Simulation summary

According to r²SCAN+rVV10, an Ni(111) substrate with a pseudomorphic Cu coating has an ε = (a_∥ − a_0)/a_0, with a_0 from the film's own fcc (111) of -2.7 %.
According to r²SCAN+rVV10, pseudomorphic Au on 1L-WSe₂ has an ε = (a_∥ − a_0)/a_0, with a_0 from the film's own fcc (111) of 13.8 %.
According to r²SCAN+rVV10, an Ag(100) substrate with a pseudomorphic Al coating has an ε = (a_∥ − a_0)/a_0, with a_0 from the film's own fcc (100) of 2.2 %.
At the r²SCAN+rVV10 level, an Ir(110) substrate with a pseudomorphic V coating shows a lattice mismatch strain of the film against fcc (110) at the same volume per atom (positive if the film is stretched) of 2.3 %.